formula  space group  case  functional  remark  result
TiSnSe₂Te₂  #10  nanosheet, 2 layers  DFT (LDA)  doubtful: the k-mesh, or the interpolation on it, may be too coarse  N(E) within ~0.2 eV of E_F 0.398 states/eV per atom
Li2Ba2SbBi  P-6m2  (11-20) surface, 4.9 Å film  DFT-r2SCAN  -  electron affinity (EA) 1.88 eV